Computed values

Within r2SCAN meta-GGA, NbCr2Ba4S9 (P321) is found to have an electron mass m* in the basal (ab) plane of 44 mₑ and an electron effective mass me* along the c direction of 0.96 mₑ.
Within r2SCAN meta-GGA, ZnRh3La2Ge4 (P-4m2) is found to have a formation energy per atom of -0.83 eV atom⁻¹.
MoZrHf2 (P4/mmm) was studied in r2SCAN meta-GGA, where its formation energy per atom equals 0.03 eV atom⁻¹.
Within r2SCAN shifted to the HSE06 gap, AgLiP2S6 (C2/c) is found to have an index of refraction for b-polarized light (589 nm) of 2.58, a refractive index at 589 nm for light polarized at 41° to a of 2.59 and a RI at 589 nm (21° from the c axis) of 2.70.